r²SCAN gives Ga$_4$In$_2$PSb$_5$ (P3m1, no. 156) (-1.2% biaxial strain in the (11-20) plane) a lattice parameter a of 4.332 Å, a c-axis lattice parameter of 21.19 Å, a ρ of 5.482 g/cm3, an average distance from each atom to its closest neighbor of 2.608 Å, a minimum first-shell distance around Sb of 2.624 Å and a distance from antimony to the furthest atom in its first coordination sphere of 2.790 Å.
r²SCAN gives LiBeAs (P6$_3$mc, no. 186) a lattice parameter a of 3.856 Å, a c-axis lattice parameter of 6.236 Å, a ρ of 3.758 g/cm3 and an average distance from each atom to its closest neighbor of 2.383 Å. As measured, LiBeAs (ZrSiS type, P4/nmm) has a density of 3.41 g/cm³ (single crystal).